Calculated properties

Q: What does DFT-PBEsol give for a (10-10)-cut slab of HfZr2C3 (slab thickness ca. 11 Å, Miller indices {211} in the underlying cubic lattice, B substitution at the outermost C positions)?
A: The calculated energy gap is 0.0 eV.

Q: What does DFT-PBEsol give for CaAg2GaS4 (space group I-42m)?
A: The calculated energy gap is 0.0 eV.

Q: What does DFT-r2SCAN give for the NiCu4Al2(11-20) surface (space group R3m) (t_film = 5.3 Å)?
A: The calculated energy gap is 0.0 eV.

Task: estimate the HSE06+D3(BJ) result for ordered Si0.5Ge0.5S (space group Cm).
Answer: calculated energy gap 0.6 eV

Task: estimate the HSEsol result for the ordered Sn0.4Ge0.6S0.4Se0.6(010) surface (space group Cm) (t_film = 4.0 Å).
Answer: calculated energy gap 1.6 eV

Task: estimate the r²SCAN+D3(BJ)-ATM result for the double perovskite CaHe2ZrF6(110) surface (t_film = 12.1 Å).
Answer: calculated energy gap 6.4 eV

Task: estimate the vdW-DF2 result for the (010) surface of sanguite (KCuCl3) (t_film = 13.7 Å) (remark: not the ground state).
Answer: calculated energy gap 0.5 eV

Task: estimate the rMS-RPBEl result for V3Ni2 (space group I4/mmm).
Answer: calculated energy gap 0.0 eV

Q: What does DFT-HSE06 give for the (100) surface of Sc2Pd2Ag (space group P4/mbm) (11.0 Å film)?
A: The calculated energy gap is 0.0 eV.

Task: estimate the r²SCAN+D3(BJ)+SOC result for the ordered W0.6Mo0.4Ge0.4Si1.6(110) surface (space group C2/m) (t_film = 7.8 Å).
Answer: calculated energy gap 0.0 eV

Q: What does DFT-HSE06 give for the Rb2AgNbS4(100) surface (space group Fddd) (t_film = 5.8 Å)?
A: The calculated energy gap is 1.1 eV.

Q: What does DFT (LDA) give for the (11-20) surface of Ba4N2HBr (space group R-3m) (8.0 Å film)?
A: The calculated energy gap is 1.5 eV.

Q: What does DFT-HSE06 give for the (10-10) surface of Rb2LiCrI6 (space group P-3m1) (6.8 Å film)?
A: The calculated energy gap is 2.1 eV.

Q: What does DFT-r2SCAN give for Ti4AlSiC2 (space group P-6m2)?
A: The calculated energy gap is 0.0 eV.

Q: What does DFT-HSE06 give for the (100) surface of TiRu4Ge3 (space group I4/mmm) (6.4 Å film)?
A: The calculated energy gap is 0.0 eV.

Task: estimate the DFT-HSE06 result for the Sc5Al3(110) surface (space group P4/mmm) (t_film = 4.4 Å).
Answer: calculated energy gap 0.0 eV

Q: What does DFT-HSE06 give for the (10-11) surface of Rh2Ni3 (space group R-3m) (4.5 Å film)?
A: The calculated energy gap is 0.0 eV.

Q: What does DFT-HSE06 give for GaGe2Sb (space group I-42d) (remark: doubtful)?
A: The calculated energy gap is 0.3 eV.

Q: What does HISS give for the Ta5W(110) surface (space group P4/mmm) (t_film = 6.9 Å)?
A: The calculated energy gap is 0.0 eV.

Q: What does HSE12s give for a (101)-cut slab of Zr6C2N (~10 Å thick ({301} of the parent tetragonal lattice), outermost C replaced by Ge)?
A: The calculated energy gap is 0.0 eV.

Q: What does DFT-r2SCAN give for the Ti2Au(001) surface (space group I4/mmm) (t_film = 5.6 Å)?
A: The calculated energy gap is 0.0 eV.

Q: What does DFT-r2SCAN give for ordered Sr0.5Ca0.5Co2GaB (space group C2)?
A: The calculated energy gap is 0.0 eV.

Q: What does HSE12s give for CrZrCN (space group R3m) (remark: not the ground state)?
A: The calculated energy gap is 0.0 eV.

Task: estimate the DFT-HSE06 result for the Nb2CSi(11-20) surface (space group P6_3/mmc) (t_film = 4.8 Å).
Answer: calculated energy gap 0.0 eV